First-principles data

* amorphous InGaZnO₄ (a-InGaZnO₄), Zn atom (bonded to 4 O; to 5 O without the defect; 2.67 Å from the defect) at an O vacancy (charge +2; the missing O was bonded to 2 In and 1 Zn; nearest metals In at 2.2 Å, Ga at 2.4 Å, Zn at 2.7 Å, Ga at 3.0 Å and In at 3.0 Å): HSE06 on r2SCAN geometries (remark: such values missed their lab check; a learned potential made the glass) nuclear quadrupole coupling constant C_Q of ⁶⁷Zn -23.7 MHz
* amorphous In-Ga-Zn oxide (In:Ga:Zn = 3:1:1), O atom (bonded to 3 In and 1 Zn; 3.02 Å from the defect) at an O vacancy holding two H (charge 0; as two H on metals; the missing O was bonded to 2 In and 2 Zn; nearest metals Zn at 1.9 Å, In at 2.2 Å, Zn at 2.5 Å, In at 2.5 Å and Zn at 3.0 Å): r2SCAN (remark: such values missed their lab check; a learned potential made the glass) nuclear quadrupole coupling constant C_Q of ¹⁷O -2.26 MHz, electric field gradient asymmetry parameter 0.77
* rutile TiO₂, substitutional tantalum impurity at the titanium site: r2SCAN with HSE06 band edges + a polaron self-interaction correction (remark: such peaks were too low in GaN; this method missed its lab check on levels) luminescence band maximum for radiative capture of a hole by the defect with charge 0 2.58 eV
* gas-phase dissociative ionization e⁻ + AlMe2Et → AlMeEt + CH3⁺ + 2 e⁻: ωB97M-V//ωB97X-D3(BJ) (remark: not checked against measurements) reaction threshold energy from thermochemistry at 0 K 13.35 eV
* silanol-terminated SiO₂ (α-cristobalite, (101) face) with 4.9 single ≡Si–OH sites per nm², Zr atom (in C7H11NZr; bonded to N and 5 C, and to 2 O of the surface) of the adsorbed product of the step O-Zr(C5H5)(NMe2)2* + H → O-Zr(C5H5)(NMe2)* + HNMe2 (earlier: ZrCp(NMe2)3 binds at O-H and loses NMe2 as HNMe2), adsorbed at an areal density of 0.61/nm²: r2SCAN on r2SCAN+rVV10 geometries (remark: the product may have lower forms) ground-state Bader charge of Zr 2.03 e, Bader charge of Zr with the core hole (hole charge included) 2.05 e, local spin magnetic moment on Zr in the ground state 0.59 μB, Zr local magnetic moment (spin part, with core hole) 0.81 μB, core-hole-induced increase in the adsorbate's Bader electron count (overestimates CT) 0.27
* orthorhombic Pca2_1 Hf₀.₅Zr₀.₅O₂ doped with Si on 6.25% of the cation sites, with uncompensated vacancies on 3.12% of the O sites, σ = 0, Hf₁₅Zr₁₅Si₂O₆₂ SQS (one configuration), homogeneous P reversal through P4_2/nmc: HSE06 on r2SCAN+rVV10 geometries (remark: the polar phase is strongly distorted) theoretical energy gap (at the transition state) 1.97 eV
* amorphous InGaZnO_x (In/Ga/Zn molar ratio 5/1/3), O atom (bonded to 3 In and 1 Zn; 2.77 Å from the defect) at an O vacancy holding one H (charge +1; as H on metal; the missing O was bonded to 3 In and 1 Zn; nearest metals In at 2.0 Å, In at 2.2 Å, Zn at 2.2 Å, In at 2.7 Å and In at 3.5 Å): r2SCAN (remark: not checked against measurements; a learned potential made the glass; without the cell's charged background, about 0.2 eV higher per unit of positive charge; with the core hole its sign may differ) O 1s binding energy shift without final-state effects, relative to the O average in the defect-free film 0.19 eV, O 1s binding energy shift in the initial-state approximation, relative to the same atom without the defect 0.14 eV
* clean Si(001)-2×1, calculated in a cell of four dimers, reaction Ge2H6(g) → GeH3* + GeH3* (dissociative adsorption; the two halves go to facing atoms of two dimer rows) at whichever two nearby dimer atoms give the lowest path (bare Si and bare Si), 1.18 nm² cell: r2SCAN+rVV10 (remark: not checked against measurements; a state with two lone dangling bonds may have a lower, spin-polarized form; its electronic state is in doubt) ΔE_rxn from the separated reactants to the product -2.27 eV
* gas-phase reaction SbCl3(OH2) → SbCl3 + H2O: a collision-limit estimate on r2SCAN-D4//PBE0-D3(BJ) (remark: not checked against measurements; a ligand is only loosely held) upper limit of log10 k∞ (k∞ in s⁻¹) at 200 °C 12.9
* pristine (-111) facet of m-HfO₂, one impact of a neutral 35 eV Ar atom, incident along the normal, aimed at a point 0.1 Å from the highest Hf atom, on a line that passes 1.69 Å from O at the top and 0.10 Å from Hf 0.9 Å below the top, slab at 0 K, depths below the host's highest atom, negative above it: r2SCAN molecular dynamics (remark: one trajectory, not a mean) projectile nearest-neighbour distance after 1 fs 3.90 Å, projectile nearest-neighbour distance after 6 fs 3.33 Å, projectile nearest-neighbour distance after 11 fs 2.79 Å, projectile nearest-neighbour distance after 16 fs 2.32 Å, projectile nearest-neighbour distance after 21.2 fs 1.83 Å, projectile nearest-neighbour distance after 26.2 fs 1.48 Å
* an isolated pair of neutral Ar atoms, lowest electronic state found, head-on collision, by centre-of-mass energy: scalar-relativistic CCSD(T) (remark: the same calculation in r2SCAN missed its lab check on noble gases' repulsion below 80 eV; less sure, as one determinant describes the pair poorly) r_min(E = 100 eV) 0.988 Å, r_min(E = 3000 eV) 0.2936 Å
* In2O3 (Ia-3) with H on 2.08% of the O sites (9.5×10²⁰ cm⁻³), periodic array of neutral dopants, at the undoped r2SCAN lattice, no spin-orbit coupling: HSE06 on r2SCAN geometries (remark: not checked against measurements) ΔE_V on doping (host-core aligned) -0.025 eV, Bloch spectral weight of the VB edge 96 %, H contribution to the valence band maximum 0.1 %, dopant-induced CB edge shift (host-core reference) 0.114 eV, Bloch character retained by the conduction band edge 93 %, H share of the CB edge 2.4 %
* CH₂NH on W(110): r2SCAN+rVV10//rev-vdW-DF2 (remark: the same calculation in rev-vdW-DF2 missed its lab check on binding energies) G_ads (harmonic), 10 Pa, 200 °C -1.88 eV, G_ads (harmonic), 10 Pa, 300 °C -1.61 eV, G_ads (harmonic), 10 Pa, 400 °C -1.34 eV
* isolated neutral Cl–Pt atom pair, classical trajectories on the repulsive branch of the lowest potential curve found, at the stated c.m. energy: scalar-relativistic PBE0 (remark: not checked against measurements) transport cross-section σ_tr at E = 100 eV 4.05 Å², transport cross-section σ_tr at E = 300 eV 2.60 Å², transport cross-section σ_tr at E = 1000 eV 1.43 Å², transport cross-section σ_tr at E = 3000 eV 0.736 Å²
* Ru(Me-amd)(CO) adsorbed on Ru(10-15), Me-amd: N,N'-dimethylacetamidinate: rev-vdW-DF2 q_ads (Bader) -0.48 e, adsorption-induced work function shift Δφ for a surface area of 1.35 nm² per adsorbate -0.81 eV, highest unscaled harmonic adsorbate frequency ω_max 3075 cm-1
* gaseous HfCl2(OH), name: dichloro(hydroxo)hafnium: binary-encounter-Bethe (BEB) theory on Hartree-Fock orbitals with an ωB97M-V threshold (remark: not checked against measurements; Hartree-Fock's electronic state may differ from DFT's) total electron-impact ionization cross section Q_ion(8 eV) 0.0596 Å², total electron-impact ionization cross section Q_ion(10 eV) 0.359 Å², total electron-impact ionization cross section Q_ion(12 eV) 0.621 Å², total electron-impact ionization cross section Q_ion(15 eV) 1.89 Å², total electron-impact ionization cross section Q_ion(20 eV) 4.82 Å², total electron-impact ionization cross section Q_ion(30 eV) 8.50 Å²
* one CO2 molecule on free-standing monolayer h-BN with a triangular nine-atom hole (six B and three N) whose 9 rim atoms each carry one H: HSE06-D3(BJ) on r2SCAN+rVV10 geometries (remark: r2SCAN+rVV10 missed its lab check on the few such cases measured; partly strain, at r2SCAN+rVV10's lattice constant; only a gas that has settled in a well meets a barrier) permeation transition-state energy relative to the gas phase -0.011 eV
* vapor-phase GeF₄(OH₂) splitting into neutral GeF₄ and H₂O fragments: B2GP-PLYP-D3(BJ)//ωB97X-D3(BJ) (remark: not checked against measurements) dissociation energy at 0 K 0.26 eV
* zinc-blende ZnTe, substitutional boron impurity at the tellurium site, atoms exchanged with reservoirs of the pure elements: HSE06 (remark: not checked against measurements) energy of defect formation with the Fermi level at the gap centre 4.85 eV, favored charge state for the Fermi level at the gap center -2 e, formation energy E_f of the defect with charge -1 for a Fermi level at the top of the valence band 6.14 eV, formation energy E_f of the defect with charge -2 for a Fermi level at the top of the valence band 7.17 eV, formation energy E_f of the defect with charge -3 for a Fermi level at the top of the valence band 8.97 eV
* bond scission of adsorbed CH₃ that gives CH₂* and H* on cobalt (0001): optB88-vdW//rev-vdW-DF2 (remark: not checked against measurements) reaction energy for separately adsorbed reactants and products 0.14 eV
* amorphous indium gallium oxide with an atomic In:Ga ratio of 3:1, In atom (with a share of the trapped electrons; neighbours O at 2.11, 2.12, 2.17 and 2.19 Å; nearest metal Ga at 2.91 Å; 2.16 Å from the defect) at an O vacancy (charge 0; the missing O was bonded to 2 In and 1 Ga; nearest metals Ga at 1.6 Å, In at 2.2 Å, In at 2.6 Å, Ga at 3.0 Å and In at 3.6 Å): r2SCAN ΔSCF (remark: not checked against measurements; a learned potential made the glass) ΔE_B(In 3d) with respect to the pristine-film In average -0.37 eV
* loss of H⁺ from the neutral complex [Ti(C₂O₄)(OH)₂(H₂O)₂] to give [Ti(C₂O₄)(OH)₃(H₂O)]⁻ in water, ligand, in any protonation state: oxalate: LC-ωPBE-D3(BJ)/SMD//B3LYP-D4 with no outer waters and a literature proton hydration energy (remark: the same calculation in ωB97M-V/SMD missed its lab check; the method's mean absolute error on like measurements is 4.1 log units) pK_a at 25 °C 1.5
* C₂H₂ on Cu(111): rev-vdW-DF2 zero-point energy change on adsorption (ΔZPE) 0.06 eV, q_ads (Bader) -0.64 e, adsorption-induced work function shift Δφ for a surface area of 0.9 nm² per adsorbate -0.46 eV, highest unscaled harmonic adsorbate frequency ω_max 2990 cm-1
* F on O's site in amorphous In-Ga oxide (In:Ga = 1:5), at an O site originally bonded to Ga at 1.82 Å, Ga at 1.85 Å, In at 2.13 Å: HSE06 (remark: a learned potential made the glass; not checked against measurements; one site in one model; includes a lasting rearrangement of the glass) (1+/1-) charge transition level below the CBM -0.42 eV
* model native oxide of W: a-WO₃, 4.1 OH nm⁻², bis(ethylcyclopentadienyl)ruthenium adsorbed on a full inhibitor layer of acetic acid (bound by AcOH + OH* → C2H3O2* + H2O; 3.4 per nm²), 1.46 nm² surface unit cell: transition-state theory on rev-vdW-DF2//r2SCAN+rVV10 (remark: not checked against measurements; may be too low, as electrons probably enter the slab's coarsely sampled conduction band; one patch of a glass that a learned potential made; with estimated vibrations) Arrhenius desorption activation energy of the intact molecule at 250 °C 0.68 eV, log10 of the first-order rate constant for molecular desorption in s⁻¹ at 150 °C 10.2, log10 of the first-order rate constant for molecular desorption in s⁻¹ at 250 °C 11.7, log10 of the first-order rate constant for molecular desorption in s⁻¹ at 350 °C 12.8
* MgO [Fm-3m], magnesium recoil atom, E_PKA = 56.3 eV, single run, coordination 6 O, 184-atom box, 0 K, recoil angle ≈3° to [211] and 37° to a PKA-to-neighbor bond vector, impact parameter b = 1.1 Å for O 3.5 Å ahead: r2SCAN (remark: not checked against measurements) maximum potential energy along the trajectory relative to the perfect crystal 40.68 eV
* O(2×1)/Mo(110) with threefold-hollow adsorption at θ_O = 0.5, surface Mo atom (bonded to O and 10 Mo, and to N of the adsorbate; 1.1 Å below the adsorbate-free surface's top heavy atom) beside the adsorbed product of the step N2H4 → NHNH2* + H* (N2H4 dissociates at a bond to H), adsorbed at an areal density of 0.89/nm²: r2SCAN on r2SCAN+rVV10 geometries (remark: the product may have lower forms) ground-state Bader charge of Mo 0.51 e, Bader charge of Mo with the core hole (hole charge included) 0.07 e
* NiSi₂, close-packed B-type step (triangular microfacet) on the (111) surface, fluorite structure, unreconstructed, terrace ending in a whole Si-Ni-Si layer, one layer high, from the vicinal (553) surface with terraces 14.3 Å wide, third lowest-energy edge termination in PBEsol at midway chemical potentials, whose least coordinated atom is Si with 4 neighbours, with 1 more Si atom per period than the crystal and its terraces would have, for the Si atom with 4 neighbours within 2.80 Å: PBEsol atomic shift from the bulk-truncated position perpendicular to the vicinal plane (positive toward the vacuum) -0.03 Å, mean bond-length relaxation (d − d_bulk)/d_bulk -4.3 %
* Si2N2O [Cmc21], vacancy of Si, charge -1, spin 1/2, about C1 symmetry, nucleus: O with 2 Si at 1.62 to 1.63 Å, 2.64 Å from the atom with the most spin: HSE06 (remark: this charge is never the stable one) atomic p spin population ρ_p (PAW sphere) 0.029 electrons
* bond cleavage in SiClN(CH₃)₂* yielding N(CH₃)₂* and SiCl* on the Sc/Si-terminated (010) facet of ScSi (axes chosen so that c < a < b): harmonic transition-state theory on r2SCAN+rVV10//rev-vdW-DF2 (remark: the same calculation in rev-vdW-DF2 missed its lab check on barriers; a bond is so stretched that an adsorbate may be little more than its pieces; a reactant or product has no intact minimum; further bonds break past the saddle) log10(k_rev/s⁻¹) at 300 °C, per site at unit coverages -0.7
* ZrN [Fm-3m], vacancy-mediated migration of tin, substitutional on the N site, paired with V_N: optB86b-vdW on r2SCAN geometries (remark: the same calculation in r2SCAN missed its lab check) diffusion activation energy at constant vacancy concentration 2.96 eV
* CH3I adsorbed on Si-terminated PtSi(011) (axes b < a < c): detailed balance with unit sticking on optB88-vdW//rev-vdW-DF2 (remark: the same calculation in rev-vdW-DF2 missed its lab check on binding energies) log10 of the desorption rate constant in s⁻¹ at 200 °C 9.4, log10 of the desorption rate constant in s⁻¹ at 300 °C 10.2, log10 of the desorption rate constant in s⁻¹ at 400 °C 10.8